Y₂ScAlO₆ in P2₁/c by r²SCAN → average phonon frequency of the Y atoms 183 cm⁻¹, average phonon frequency of the Sc atoms 320 cm⁻¹, average phonon frequency of the Al atoms 408 cm⁻¹, average phonon frequency of the O atoms 437 cm⁻¹